Q: What does DFT-r2SCAN give for an As dangling bond backed by one each of As, Ga and In, with an O atom added, near the interface of Al$_{2}$O$_{3}$ on As-terminated In$_{0.5}$Ga$_{0.5}$As(001) (0.9 Å into the In0.5Ga0.5As from interface 1, the upper As-terminated (001) face of In0.5Ga0.5As against Al2O3) (remark: one site in one model; one charge is only metastable; a lower structure may be missing; the passivant also bonds to other atoms; the passivant doesn't stay bonded at the defect; the defect moves or rebonds away from this site; the same calculation in HSE06 missed its lab check)?
A: The transition level above valence band of In0.5Ga0.5As (-1/-2) is 0.27 eV and the transition level above valence band of In0.5Ga0.5As (-1/-3) is 0.21 eV.

Task: estimate the HISS result for an As vacancy near the interface of pseudomorphic In0.5Ga0.5As on InP(001) (6.6 Å into the In0.5Ga0.5As from interface 1, at a site bonded to 2 Ga + 2 In) (remark: one site in one model; one charge is only metastable; the defect moves or rebonds away from this site; not converged with the cell's size; the same calculation in HSE06 missed its lab check).
Answer: transition level above valence band of In0.5Ga0.5As (-1/-3) 1.27 eV and transition level above valence band of In0.5Ga0.5As (-2/-3) 1.13 eV